Formula & Symmetry & Case & Theory & Remark & WF [eV] \\
\hline
PtAu & Cmmm & (100) surface, 6.9 Å film & r²SCAN & - & 4.8 \\
(11-20)-oriented Ru4RhNi surface & P3m1 & 8.0 Å thick & r2SCAN+rVV10 & - & 4.5 \\
BaCa2Mg2Sn2 & R-3m & (10-11) surface, 13.0 Å film & HISS & - & 3.5 \\
(010)-oriented AuCu4 surface & Immm & 3.5 Å thick & BEEF-vdW & doubtful & 4.7 \\